crystal & functional & calculated band gap Eg [eV] \\
\hline
hexagonal trisodium phosphide & r2SCAN+rVV10 & 0.98 \\